We ran PBE on HfTaV4 [R-3m] (-4.5% biaxial strain in the (11-20) plane, other dimensions held) (remark: doubtful) and found that its DOS within ~0.4 eV of E_F is 1.295 states/eV per atom. When ordered Sn0.5Ge0.25Si0.25 [Pm] is calculated with LDA, the DOS within ~0.4 eV of E_F is 0.064 states/eV per atom.